Calculated properties

A Rh atom occupying a Si lattice site (Rh_Si) in 3C-SiC (3C polytype, charge 0, spin 1/2, about C3v symmetry, nucleus: Si with 4 C at 1.86 to 1.89 Å, 3.1 Å from the atom with the most spin, mean of 3 alike) was studied in DD-PBE0 on HSE06 geometries, where its spin density integrated over the atom's Voronoi cell equals 0.011 electrons.

Within r²SCAN on HSE06 geometries, a complex of a Nb atom occupying a Hf lattice site and a Zr atom occupying a Hf lattice site (Nb_Hf–Zr_Hf) in m-HfO2 (charge 0, spin 1/2, about C1 symmetry, nucleus: Nb with 7 O at 2.00 to 2.26 Å, part of the defect and with the most spin) is found to have a spin density integrated over the atom's Voronoi cell of 0.747 electrons.

Within r²SCAN on HSE06 geometries, Ge on Si's site next to Hf on Si's site in beta-Si3N4 (space group P63/m) (charge -1, spin 1/2, about C1 symmetry, nucleus: Si with 4 N at 1.65 to 1.74 Å, 3.09 Å from the atom with the most spin) (remark: this charge is never the stable one) is found to have a spin density integrated over the atom's Voronoi cell of 0.014 electrons.

Within HSE06, a Sc atom occupying a Sn lattice site (Sc_Sn) in rutile SnO2 (charge +1, spin 1, about C2v symmetry, nucleus: Sn with 6 O at 2.06 to 2.08 Å, 3.61 Å from the atom with the most spin, mean of 4 alike) is found to have a spin density integrated over the atom's Voronoi cell of -0.001 electrons and an atomic s spin population ρs (PAW sphere) of -0.001 electrons.

A complex of a F atom occupying an O lattice site and a F atom occupying an O lattice site (F_O–F_O) in sinoite (Si2N2O) (charge -1, spin 1/2, about Cs symmetry, nucleus: Si with 1 O at 1.64 Å and 3 N at 1.72 to 1.73 Å, 3.03 Å from the atom with the most spin, mean of 2 alike) was studied in HSE06 (remark: this charge is never the stable one), where its spin density integrated over the atom's Voronoi cell equals 0.010 electrons, its atomic s spin population ρs (PAW sphere) equals 0.003 electrons, its l = 1 component of the spin population in the atom's PAW sphere equals 0.004 electrons and its integrated d spin density inside the atomic PAW sphere equals 0.001 electrons.

Within DD-PBE0 on HSE06 geometries, the Mg interstitial (Mg_i) in Si (charge +1, spin 1/2, about Td symmetry, nucleus: Si with 4 Si at 2.34 to 2.44 Å and 1 Mg at 2.50 Å, 2.5 Å from the atom with the most spin, mean of 4 alike) (remark: probably depends on the cell's size; sensitive to the k-mesh) is found to have a spin density integrated over the atom's Voronoi cell of 0.016 electrons.

Within PBEsol on HSE06 geometries, F on O's site next to a vacancy of O in ZrSiO4 (space group I41/amd) (charge -2, spin 1/2, about Cs symmetry, nucleus: Zr with 7 O at 2.23 to 2.79 Å and 1 Si at 2.52 Å, with the most spin) is found to have a spin density integrated over the atom's Voronoi cell of 0.445 electrons.

A complex of P on the In site and P on the In site (P_In–P_In) in InP (charge -1, spin 1/2, about C1 symmetry, nucleus: In with 4 P at 2.55 to 2.58 Å, 3.83 Å from the atom with the most spin) was studied in DD-PBE0 on HSE06 geometries (remark: this charge is never the stable one), where its spin density integrated over the atom's Voronoi cell equals 0.020 electrons.

Within HSE06, a complex of a Cl atom occupying an O lattice site and a Hf atom occupying a Zr lattice site (Cl_O–Hf_Zr) in monoclinic ZrO2 (charge 0, spin 1/2, on the O site with 3 Zr at a mean 2.09 Å, about C1 symmetry, nucleus: Zr with 7 O at 2.06 to 2.29 Å, 3.12 Å from the atom with the most spin) is found to have a spin density integrated over the atom's Voronoi cell of 0.173 electrons, an atomic s spin population ρs (PAW sphere) of 0.011 electrons, a l = 1 component of the spin population in the atom's PAW sphere of 0.001 electrons, an integrated d spin density inside the atomic PAW sphere of 0.120 electrons and a f-orbital spin population in the atom's PAW sphere of 0.001 electrons.

A W atom occupying an Al lattice site (W_Al) in AlN (charge 0, spin 3/2, about Cs symmetry, nucleus: W with 4 N at 2.00 to 2.18 Å, part of the defect and with the most spin) was studied in DD-PBE0 on HSE06 geometries (remark: the ground state is unsure), where its spin density integrated over the atom's Voronoi cell equals 1.952 electrons.

A complex of Bi at a substitutional site and P at a substitutional site (Bi_Ge–P_Ge) in Ge (at the measured lattice, charge +1, spin 1/2, about Cs symmetry, nucleus: Ge with 4 Ge at 2.44 to 2.45 Å, 8.35 Å from the atom with the most spin, mean of 2 alike) was studied in PBEsol on HSE06 geometries (remark: this charge is never the stable one), where its spin density integrated over the atom's Voronoi cell equals 0.017 electrons.

Within r²SCAN on HSE06 geometries, a Sb atom occupying a Ga lattice site (Sb_Ga) in β-Ga2O3 (space group C2/m, #12) (charge +1, spin 1/2, on the Ga site with 6 O at a mean 2.00 Å, about Cs symmetry, nucleus: O with 3 Ga at 1.89 to 2.15 Å and 1 Sb at 2.09 Å, 2.09 Å from the atom with the most spin) (remark: this charge is never the stable one) is found to have a spin density integrated over the atom's Voronoi cell of 0.076 electrons.

Interstitial W in zinc-blende GaAs (space group F-43m) (charge +2, spin 1, about C3v symmetry, nucleus: Ga with 4 As at 2.44 to 2.48 Å, 4.72 Å from the atom with the most spin, mean of 6 alike) was studied in HSE06, where its spin density integrated over the atom's Voronoi cell equals 0.004 electrons, its atomic s spin population ρs (PAW sphere) equals 0.001 electrons and its l = 1 component of the spin population in the atom's PAW sphere equals 0.003 electrons.

Ni on C's site in C (space group Fd-3m) (charge -1, spin 3/2, about Td symmetry, nucleus: C with 4 C at 1.52 to 1.54 Å, 5.05 Å from the atom with the most spin, mean of 12 alike) was studied in r²SCAN on HSE06 geometries, where its spin density integrated over the atom's Voronoi cell equals 0.005 electrons.

A complex of an Y atom occupying a Hf lattice site and an Y atom occupying a Hf lattice site (Y_Hf–Y_Hf) in zircon-type HfSiO4 (charge 0, spin 1, about C2h symmetry, nucleus: Hf with 8 O at 2.10 to 2.30 Å, 4.14 Å from the atom with the most spin, mean of 2 alike) was studied in HSE06, where its spin density integrated over the atom's Voronoi cell equals 0.000 electrons.

Sr on Hf's site next to Ta on Hf's site in HfZrO4 (space group Pc) (polar orthorhombic phase, Hf and Zr in alternate (001) planes, charge -2, spin 1/2, about C1 symmetry, nucleus: Sr with 8 O at 2.26 to 3.08 Å, part of the defect, 3.52 Å from the atom with the most spin) was studied in r²SCAN on HSE06 geometries, where its spin density integrated over the atom's Voronoi cell equals 0.000 electrons.

A Cr atom occupying a Si lattice site (Cr_Si) in zinc blende Si0.5Ge0.5 (an ordered alloy, charge -1, spin 3/2, about C3v symmetry, nucleus: Ge with 4 Si at 2.40 to 2.41 Å, 6.06 Å from the atom with the most spin, mean of 6 alike) was studied in HSE06 (remark: may be spin-contaminated), where its spin density integrated over the atom's Voronoi cell equals -0.016 electrons, its atomic s spin population ρs (PAW sphere) equals -0.002 electrons, its l = 1 component of the spin population in the atom's PAW sphere equals -0.009 electrons and its integrated d spin density inside the atomic PAW sphere equals -0.001 electrons.

Si on Ge's site next to Y on Ge's site in alpha-quartz GeO2 (space group P3121) (charge 0, spin 1/2, about C1 symmetry, nucleus: Y with 6 O at 2.04 to 3.06 Å, part of the defect, 2.48 Å from the atom with the most spin) was studied in DD-PBE0 on HSE06 geometries (remark: a lower, rearranged state exists), where its spin density integrated over the atom's Voronoi cell equals -0.006 electrons.

A complex of a F atom occupying an O lattice site and the O vacancy (F_O–V_O) in hexagonal La2O3 (space group P-3m1, #164) (charge -1, spin 1, on the O site with 6 La at a mean 2.73 Å and the O site with 4 La at a mean 2.39 Å, about Cs symmetry, nucleus: La with 7 O at 2.36 to 2.78 Å, 5.37 Å from the atom with the most spin, mean of 2 alike) was studied in PBEsol on HSE06 geometries, where its spin density integrated over the atom's Voronoi cell equals 0.026 electrons.

The Ta interstitial (Ta_i) in alpha-Al2O3 (charge +2, spin 1/2, about Ci symmetry, nucleus: Al with 6 O at 1.80 to 2.00 Å, 2.91 Å from the atom with the most spin, mean of 2 alike) was studied in PBEsol on HSE06 geometries (remark: this charge is never the stable one), where its spin density integrated over the atom's Voronoi cell equals 0.004 electrons.

Ge on Y's site next to interstitial O in cubic Y2O3 (space group Ia-3) (charge +2, spin 1/2, on the Y site with 6 O at a mean 2.28 Å, about C1 symmetry, nucleus: Y with 6 O at 2.20 to 2.46 Å, 2.35 Å from the atom with the most spin) was studied in PBEsol on HSE06 geometries, where its spin density integrated over the atom's Voronoi cell equals -0.004 electrons.

Within DD-PBE0 on HSE06 geometries, a complex of a Ca atom occupying a Ga lattice site and a Mn atom occupying a Ga lattice site (Ca_Ga–Mn_Ga) in GaN (charge 0, spin 3/2, about Cs symmetry, nucleus: Ga with 4 N at 1.92 to 1.97 Å, 3.23 Å from the atom with the most spin, mean of 2 alike) is found to have a spin density integrated over the atom's Voronoi cell of 0.013 electrons.